Simulation summary

Task: estimate the r²SCAN molecular dynamics result for one impact of a neutral 25 eV Ar atom on hydroxylated monoclinic HfO2(-111) with 2.3 terminal OH and 2.3 bridging OH per nm², after 4.6 exchanges per nm² of OH for F (incident along the normal, on a line that passes 1.81 Å from O 0.2 Å below the top and 0.91 Å from O 1.0 Å below the top, slab at 0 K, at the moment of the greatest force on the projectile) (remark: one trajectory, not a mean).
Answer: total force on the impinging particle 34.2 eV/Å, d(projectile–nearest O) 1.76 Å, projectile depth below the topmost host atom (negative if above) -0.27 Å and kinetic energy of the projectile 6.90 eV

Task: estimate the r²SCAN molecular dynamics result for one impact of a neutral 35 eV Ar atom on clean Si0.5Ge0.5(100) with the p(2×2) buckled-dimer reconstruction (incident along the normal, aimed at a point 0.1 Å from the highest Si atom, on a line that passes 0.10 Å from Si 0.9 Å below the top and 1.97 Å from Ge 3.1 Å below the top, slab at 0 K, at the moment of the greatest force on the projectile) (remark: one trajectory, not a mean).
Answer: total force on the impinging particle 60.9 eV/Å, d(projectile–nearest Si) 1.42 Å and kinetic energy of the projectile 11.98 eV